{"formula": "dinickel silicide (Ni2Si)", "sg": "Pnma", "case": "Ni-site Pt, 4c Ni position, closest atom Si at 2.29 Å", "xc": "LAK + defect scattering theory", "remark": "not checked against measurements", "residual resistivity in the dilute limit (averaged over directions) [μΩ cm per at.%]": 3.32}
{"formula": "gas-phase ion-pair formation e⁻ + Sn(allyl)2 → Sn(allyl)⁺ + allyl⁻ + e⁻", "xc": "ωB97M-V//ωB97X-D3(BJ)", "remark": "not checked against measurements", "thermochemical threshold energy at 0 K [eV]": 7.67}
{"formula": "gaseous RuMe⁻", "case": "triplet, anion of: methylruthenium", "xc": "ωB97X-D3(BJ)", "zero-point energy [eV]": 0.906, "lowest harmonic wavenumber [cm-1]": 493, "highest harmonic wavenumber [cm-1]": 3014}
{"formula": "gas-phase ligand exchange between WBr5 and BH3 to form WHBr4 and BH2Br", "xc": "ωB97X-D3(BJ)", "W-H distance (new bond in the first product) [Å]": 1.67, "W-H Mayer bond order (new bond in the first product)": 0.91, "Hirshfeld charge on the W in the first product [e]": 0.38, "B-Br distance (new bond in the second product) [Å]": 1.89, "B-Br Mayer bond order (new bond in the second product)": 1.34, "Hirshfeld charge on the B in the second product [e]": 0.15}
{"formula": "anatase (titanium(IV) oxide)", "case": "Ti-site Cu, charge -2, spin 1/2, about C2v symmetry, nucleus: Ti with 6 O at 1.85 to 2.01 Å, 3.72 Å from the atom with the most spin, mean of 2 alike", "xc": "HSE", "remark": "hardly checked against measurements for such a metal", "principal ⁴⁷Ti hyperfine value (smallest in size) [MHz]": -0.23, "principal ⁴⁷Ti hyperfine value (middle in size) [MHz]": -0.61, "principal ⁴⁷Ti hyperfine value (largest in size) [MHz]": -1.29, "core-polarization part of the isotropic ⁴⁷Ti hyperfine coupling [MHz]": 0.52}
{"formula": "Σ21 (541)[-111] symmetric tilt grain boundary in fcc Ag", "xc": "r²SCAN", "remark": "this method missed its lab check", "grain boundary energy [J/m²]": 0.491, "excess volume per area [Å]": 0.30}
{"formula": "LaAg2", "sg": "Imma", "case": "r2SCAN-optimized geometry with lattice parameters a < b < c", "xc": "GGA-PBEsol", "ballistic conductance per area (across the (111) plane) [×10¹⁵ S/m²]": 0.517}
{"formula": "an isolated pair of neutral Cl and Rb atoms", "case": "lowest electronic state found, head-on collision, by centre-of-mass energy", "xc": "scalar-relativistic PBE0", "remark": "not checked against measurements", "distance of closest approach (at 1 eV) [Å]": 1.942, "distance of closest approach (at 3 eV) [Å]": 1.857, "distance of closest approach (at 10 eV) [Å]": 1.663, "distance of closest approach (at 30 eV) [Å]": 1.381, "distance of closest approach (at 100 eV) [Å]": 1.063, "distance of closest approach (at 300 eV) [Å]": 0.788}
{"formula": "RuCp2 adsorbed on amorphous SiO2 with 4.1 Si-CH3 per nm²", "case": "0.69 intact molecules per nm²", "xc": "RPBE-D3//r2SCAN+rVV10", "remark": "not checked against measurements; one small patch, and a learned potential made the glass", "adsorption energy (negative if bound) [eV]": -0.53}
{"formula": "gaseous ScCp", "case": "name: (cyclopentadienyl)scandium", "xc": "PBE0-D3(BJ)//ωB97X-D3(BJ)", "remark": "not checked against measurements", "vertical ionization energy [eV]": 5.51, "adiabatic ionization energy [eV]": 5.45, "vertical electron affinity [eV]": 0.50, "adiabatic electron affinity [eV]": 0.54, "anion vertical detachment energy [eV]": 0.57}
{"formula": "monoclinic hafnium(IV) oxide", "sg": "P21/c", "case": "pair made of Hf-site Si and H at an interstitial site, charge 0, spin 1/2, about C1 symmetry, nucleus: O with 1 H at 1.00 Å and 3 Hf at 2.16 to 2.23 Å, 2.89 Å from the atom with the most spin", "xc": "HSE", "remark": "this charge is never the stable one", "net p spin on the atom (in its PAW sphere) [electrons]": 0.073}
{"formula": "thermal ALD of Al3Sc on Al/Sc-terminated Al3Sc(111) from Sc(Me-amd)Cp2, then AlH3(N(CH3)3)", "case": "doses: 10 Pa for 2 s then 100 Pa for 10 s, with 5 s purges, Me-amd: N,N'-dimethylacetamidinate", "xc": "a mean-field microkinetic model on optB88-vdW//rev-vdW-DF2 (worse than guessing on published processes)", "remark": "this model missed its lab check; the model has no sink for the precursor's carbon, so any that stays limits growth; saturation is unsure, as dense layers rebuild the surface; the cycles deposit an excess of the co-reactant's metal, with solid AlN favoured", "net Al growth per cycle (300 °C) [atoms/nm²]": 2.1e+06, "net Sc growth per cycle (300 °C) [atoms/nm²]": 0.12}
{"formula": "clean W(110) vs. amorphous SiO2 with 4.1 OH/nm²", "case": "initial uptake of bis(cyclopentadienyl)dimethylhafnium after the inhibitor bis(dimethylamino)dimethylsilane (100 Pa; a layer with a one-molecule gap in each cell wherever it stays), p_precursor = 10 Pa", "xc": "transition-state theory on optB88-vdW//r2SCAN+rVV10 (no better than guessing on published processes)", "remark": "r2SCAN+rVV10 missed its lab check on sticking probabilities; first steps on ideal surfaces, not a film's selectivity; one patch of a glass that a learned potential made; the limits are for a further step that takes 1 s or no time; the slab has a lower form; this approach missed its lab check on selectivity; uptake on SiO2 is rough; uptake on W(110) is rough", "lower limit of log10 of the uptake rate on W(110) over that on SiO2 (150 °C)": -5.2, "lower limit of log10 of the uptake rate on W(110) over that on SiO2 (250 °C)": -7.0, "lower limit of log10 of the uptake rate on W(110) over that on SiO2 (350 °C)": -8.3, "upper limit of log10 of the uptake rate on W(110) over that on SiO2 (150 °C)": 2.8, "upper limit of log10 of the uptake rate on W(110) over that on SiO2 (250 °C)": 3.4, "upper limit of log10 of the uptake rate on W(110) over that on SiO2 (350 °C)": 3.6}
{"formula": "the reaction IrH(PF3)4(g) + 5 Al(CH3)3(g) + 13 H2(g) → IrAl(s) + 4 AlF3(g) + 15 CH4(g) + 4 PH3(g)", "xc": "CCSD(T) with measured sublimation enthalpies and rev-vdW-DF2's formation energy of the solid", "reaction enthalpy at 298 K [eV]": -18.45}
{"formula": "a-InGaZnO4 (cooling rate 270 K/ps)", "case": "Ga atom (bonded to 4 O; 3.92 Å from the defect) at an O vacancy (charge 0; the missing O was bonded to 2 In and 1 Ga; nearest metals Ga at 1.1 Å, In at 2.0 Å, In at 3.0 Å, Zn at 3.2 Å and In at 3.6 Å)", "xc": "HSE06 on r2SCAN geometries", "remark": "such values missed their lab check; a learned potential made the glass; includes a lasting rearrangement of the glass; the sign means little, as η is near 1", "quadrupole coupling C_Q of ⁷¹Ga [MHz]": 18.2}
{"formula": "SiMe3Cl adsorbed on β-Si3N4(0001) with 6.0 F and 6.0 NH per nm²", "case": "0.67 intact molecules per nm²", "xc": "RPA@PBEsol//r2SCAN+rVV10", "remark": "not checked against measurements", "adsorption energy (negative if bound) [eV]": -0.32}
{"formula": "C2H5 adlayer on Al-terminated RuAl(100)", "case": "A = 1.07 nm²", "xc": "rev-vdW-DF2", "remark": "not checked against measurements", "mean formation energy per adsorbate (0.9 per nm², against CH4(g) and H2(g)) [eV]": 0.75, "mean formation energy per adsorbate (2.8 per nm², against CH4(g) and H2(g)) [eV]": 0.75, "mean formation energy per adsorbate (3.7 per nm², against CH4(g) and H2(g)) [eV]": 0.75, "mean formation energy per adsorbate (4.7 per nm², against CH4(g) and H2(g)) [eV]": 0.79, "mean formation energy per adsorbate (5.6 per nm², against CH4(g) and H2(g)) [eV]": 0.85, "mean formation energy per adsorbate (6.5 per nm², against CH4(g) and H2(g)) [eV]": 1.01}
{"formula": "Cl-Si(100) surface (2×1, 1 Cl on each dimer atom)", "case": "etch step (*Si)2(*SiCl)Si• + CF4(g) → (*Si)2(*SiCl)SiF + CF3(g) (the dangling bond taking F from CF4), in-plane cell area of 1.18 nm²", "xc": "transition-state theory on r2SCAN+rVV10", "remark": "this method missed its lab check on barriers; semilocal DFT tends to lower or remove radicals' barriers", "log10 of the rate of crossing the barrier in s⁻¹ (from the gas at 1 Torr, per free site, 25 °C)": -13.1, "log10 of the rate of crossing the barrier in s⁻¹ (from the gas at 1 Torr, per free site, 250 °C)": -5.9, "log10 of the rate of crossing the barrier in s⁻¹ (from the gas at 1 Torr, per free site, 600 °C)": -1.9, "log10 of the rate constant of crossing the barrier in s⁻¹ (from the adsorbed state, 25 °C)": -5.5, "log10 of the rate constant of crossing the barrier in s⁻¹ (from the adsorbed state, 250 °C)": 2.5}
{"formula": "molecule of N2 occupying an interstice in an amorphous oxide of In and Ga in the atomic ratio 1:5", "case": "site beside a cavity, molecular N2 when q = 0, no metal–N bond at either end, n-type limit with EF at the CBM, vs. N2 gas", "xc": "DD-PBE0", "remark": "a learned potential made the glass; not checked against measurements; without dispersion; one site in one model", "formation energy (charge 0) [eV]": 0.83}
{"formula": "vacancy on an O site in a stack of m-HfO2(010) with Pt(111) electrodes on both sides", "case": "site in the monoclinic-phase HfO2 film with 3 Hf bonds, 6.3 Å from the electrode's outermost plane at interface 2, 9.4×10¹³ cm⁻²", "xc": "LAK", "remark": "one site in one model; includes a false magnetism of the electrode", "charge state at the electrode's Fermi level [e]": 2, "number of Bader electrons that the electrode gains from the defect": 0.94}
{"formula": "the reaction Ni(EtCp)* → Ni(cyclo[C(CHCH3)CHCHCHCH])* + H* on Si-terminated NiSi2(111)", "xc": "rev-vdW-DF2", "remark": "this method missed its lab check", "activation barrier from the adsorbed reactant [eV]": 0.93}
{"formula": "P42/nmc tetragonal HfO2, Sc on 12.5% of cation sites, compensating O vacancies on 3.12% of O sites", "case": "epitaxial constraint: polar phase (111), biaxial strain 0%, orientation of lowest energy for this phase, 1 SQS, Hf28Sc4O62", "xc": "r2SCAN+rVV10", "remark": "the tetragonal cell is distorted, and is tetragonal only on average", "effective coordination number of Sc": 5.7, "mean bond length of Sc [Å]": 2.123, "effective coordination number of Hf": 6.7, "mean bond length of Hf [Å]": 2.138, "effective coordination number of O": 3.4, "mean bond length of O [Å]": 2.139}
{"formula": "L12 MgAg3", "case": "r2SCAN-relaxed structure", "xc": "LAK", "mean Fermi velocity [×10⁵ m/s]": 14.2}
{"formula": "amorphous mixed oxide of indium, gallium and zinc in the atomic proportions 1:2:1", "case": "In atom (bonded to 5 O at 2.06 to 2.25 Å), quenched sample no. 3, free of defects", "xc": "LAK on r2SCAN geometries", "remark": "such values missed their lab check, which had only other elements; a learned potential made the glass", "quadrupole coupling C_Q of ¹¹⁵In [MHz]": -296}